Calculated properties

formula  space group  case  method  result
KMgAsO4  I-4, No. 82  -  TM  direction-averaged hole mass m_h (harmonic mean) 6.059 m_e
C10H10F6IN2P  C2/m, No. 12  -0.5% biaxial strain in the (100) plane  rVV10  strain energy 0.024 meV/atom; average in-plane stress (tensile positive) -0.070 GPa